PET-OMAD-S+D3(BJ) (machine-learned potential) predicts that Mg$_{2}$N$_{4}$SiSn [I$\bar{4}$] (ε$_{biax}$ = +2% in the (001) plane) has a V/N of 12.1 Å3/atom. GFN1-xTB (tight binding) gives rock-salt silicon carbide [Fm$\bar{3}$m] (uniaxial [111] strain of +1.2%) a minimum optical phonon frequency ω$_{min}$ at the Γ point (imaginary modes negative) of 272.7 cm-1.